First-principles data

Compound  Space group  Theory  Area-normalized exfoliation energy [meV/Å²]  Layer exfoliation energy (ΔE_exf) [meV per atom]  Exfoliation energy E_exf referenced to a more stable stacking sequence [meV/Å²]  Work function difference ΔΦ between the two faces of the monolayer [eV]  Layer thickness d (between outermost atomic centres) [Å]
AsP3  Pm  r2SCAN+rVV10  22.8  88  25.7  0.30  2.22